- a-InGaZnO₄, Zn atom (bonded to 4 O; 2.38 Å from the defect) at interstitial H (charge -1; as a hydroxyl; nearest metals Zn at 2.4 Å, Zn at 2.4 Å, Zn at 2.4 Å, Zn at 2.9 Å and Zn at 3.0 Å): r²SCAN (remark: such values missed their lab check; a learned potential made the glass; metals trap two of the electrons, and in HSE06 such forms are almost never as stable as charge +1; includes a lasting rearrangement of the glass) quadrupole coupling C_Q of ⁶⁷Zn -25.9 MHz, field-gradient asymmetry η 0.66